Computed values

compound & symmetry & case & theory & substitution energy [eV] \\
\hline
W$_3$MoSe$_6$Te$_2$ & Pmm2, orthorhombic & substitutional antimony impurity at the tellurium site ($\mathrm{Sb_{Te}}$), site fraction 1/4 & SevenNet-l3i5+D3(BJ) (machine-learned potential) & 0.6 \\